{"compound": "slab model of the orthorhombic Pca21 Hf₀.₅Zr₀.₅O₂ (001) surface (free-standing, 6 cation layers)", "system": "each surface takes up 1 H₂O per 26 Å² cell, polar direction c, Hf and Zr ordered in alternate layers, face polarities refer to the film as cut", "method": "r²SCAN+rVV10", "remark": "not checked against measurements; the film left that phase as it relaxed, and what it became depends on the search", "excess stress per face along the cell's 5.04 Å edge (positive if tensile) [N/m]": -2.70, "excess stress per face perpendicular to the cell's 5.04 Å edge (positive if tensile) [N/m]": 4.55, "magnitude of the shear excess stress per face along the cell's 5.04 Å edge [N/m]": 1.23}
{"compound": "substrate-free HfO₂ film 4 cation layers thick, cut parallel to the (100) plane of the cubic Fm-3m crystal", "system": "before adsorption", "method": "r²SCAN+rVV10", "remark": "not checked against measurements; the film left that phase as it relaxed, and what it became depends on the search", "excess stress per face along the cell's 5.04 Å edge (positive if tensile) [N/m]": 0.18, "excess stress per face perpendicular to the cell's 5.04 Å edge (positive if tensile) [N/m]": 0.17, "magnitude of the shear excess stress per face along the cell's 5.04 Å edge [N/m]": 5.71}